We ran r2SCAN with HSE06 band edges on a magnesium-for-lithium substitution in MoLiRbO₄ in Cc (remark: further charges may be stable) and found that its transition level above valence band (+1/0) is 5.22 eV and its transition level below conduction band (+1/0) is 0.92 eV.